DFT results

Formula	Symmetry	Case	Theory	Computed band gap [eV]
Ru3RhAl4	No. 123	P4/mmm-ordered, unlike-pair fraction 33%	LAK	0.00
ScNbP2Cl2	Pm	on the lattice of ScNbP2Br2	DFT (LDA)	0.74
MgZrAs2	No. 166	-	DFT-PBE	0.00
Ag2CuIn	No. 123	-	DFT-PBE	0.00